Formula, Case, Method, Remark, "Intrinsic coercive field for forward switching, from the steepest slope of the energy path [MV/cm]", "Intrinsic coercive field from the maximum slope of the switching path, backward [MV/cm]"
wurtzite AlN with Ge on 12.5% of the cation sites and compensating vacancies on 4.17% of the cation sites, "stress-free, one quasi-random Al40Ge6N48 cell, uniform polarization reversal through the layered hexagonal structure", r2SCAN+rVV10, this method missed its lab check; real films switch at far lower fields, 30.6, 29.0